Simulation summary

According to PBE+D3(BJ), NbSSe (P-6m2) (+1% uniaxial strain along [1-100]) has an average transverse strain of -0.230 %.